DFT results

| Crystal | Symmetry | Functional | Remark | Energy of mixing from NbW3Te8 and NbMo3Te8 in the Pm structure [meV/atom] |
|---|---|---|---|---|
| NbMo2WTe8 | Pm | PET-MAD-S 1.6 (machine-learned potential) | doubtful: it includes the strain energy of another functional's geometry | 1.104 |